formula & space group & functional & result & experimental value \\
\hline
GaBi$_3$S$_3$Te$_3$ & Pm, No. 6 & evGW0@r²SCAN & computed minimum direct band gap 1.289 eV; optical transition energy (median) 3.628 eV & - \\
LiO & F$\bar{4}$3m, No. 216 & MS2 & E$_f$ -0.60 eV atom⁻¹ & Li2O2 (P63/mmc): formation enthalpy -151.2 kcal/mol, or -1.639 eV/atom (298 K) \\